When Zr3Au (Pm-3n) is measured, a = 5.482 Å (A15). We ran r2SCAN meta-GGA on A15 Zr₃Au and found that its unit-cell edge length a is 5.508 Å.
When an Al-on-Ge substitution (site 1 of 2) in Ge₃Si₅ in I-42m (site fraction 1/24) is calculated with r2SCAN meta-GGA (remark: doubtful), the substitution energy E_sub is 0.74 eV.